1T-SnSe2 (P-3m1), sheet, 2 layers
functional: HSEsol
ionisation energy: 6.50 eV

ordered Sc0.5Ga0.5N(11-20) (P3m1), d_slab = 8.4 Å
functional: PBEsol
ionisation energy: 4.40 eV

Hg4ZnS5 (R3m), (11-20) surface, 6.2 Å film
functional: LDA
ionisation energy: 5.85 eV

GeSb2SeTe3 (R3m), isolated sheet, 2L
functional: r²SCAN+rVV10
remark: doubtful
ionisation energy: 4.12 eV

chromium niobate(100) (I-4m2), d_slab = 3.9 Å
functional: PBEsol
ionisation energy: 5.08 eV

ZnGeN2 (R3m), (11-20) surface, 8.1 Å film
functional: PBE
ionisation energy: 5.48 eV

In3P2As(100) (I-4m2), d_slab = 4.2 Å
functional: PBE+D4
ionisation energy: 5.27 eV

boron phosphide, slab model of the (110) surface, around 8 angstroms thick, outermost phosphorus swapped out for arsenic
functional: r2SCAN
ionisation energy: 5.41 eV

ε-indium monoselenide, isolated sheet, 3L
functional: PBEsol+D3(BJ)
ionisation energy: 5.33 eV

MoSeTe (P-3m1), isolated sheet, 2L
functional: r2SCAN
ionisation energy: 5.59 eV

NbSeSBr2 (C2/m), isolated sheet, 2L
functional: revPBE
ionisation energy: 5.38 eV

Ga2AlAs3 (Imm2), (010) surface, 18.1 Å film
functional: PBE+D3
ionisation energy: 5.05 eV

RbO (Immm), (010) surface, 11.9 Å film
functional: r2SCAN
ionisation energy: 2.69 eV

zirconium dioxide(100) (P42/nmc), d_slab = 7.2 Å
functional: PBE
ionisation energy: 5.84 eV

ordered Sn0.5Si0.5O2(100) (Pmn21), d_slab = 9.0 Å
functional: rev-vdW-DF2
ionisation energy: 6.58 eV

potassium hydrogen sulfide(110) (P21/m), d_slab = 9.5 Å
functional: r2SCAN
ionisation energy: 4.81 eV